Calculations on GeCl2-adsorbed hydroxylated α-Al2O3 (0001) surface, 15.3 bridging OH groups/nm² (coverage 0.73 per nm², intact) with rev-vdW-DF2//r2SCAN+rVV10 (remark: not checked against measurements) yield an adsorption energy E_ads (negative = exothermic) of -1.40 eV.
Calculations on thiophene adsorbed on α-cristobalite SiO2(101) with 2.4 OSiMe3 and 2.4 OH per nm² (coverage 0.61 per nm², intact) with HSE06-D3//r2SCAN+rVV10 (remark: not checked against measurements; one of several forms of this termination) yield an adsorption energy E_ads (negative = exothermic) of -0.58 eV.
With RPBE-D3//r2SCAN+rVV10, we obtain for HNMe2 adsorbed on bare Si(100), with buckled dimers (p(2×2)) (coverage 0.85 per nm², intact) (remark: the same calculation in r2SCAN+rVV10 missed its lab check) an adsorption energy E_ads (negative = exothermic) of -1.65 eV.
With RPBE-D3//r2SCAN+rVV10, we obtain for OH adsorbed on hydroxylated monoclinic HfO2(-111), with 2.3 terminal OH and 2.3 bridging OH per nm² (coverage 0.76 per nm², intact) (remark: not checked against measurements) an adsorption energy E_ads (negative = exothermic) of -1.40 eV.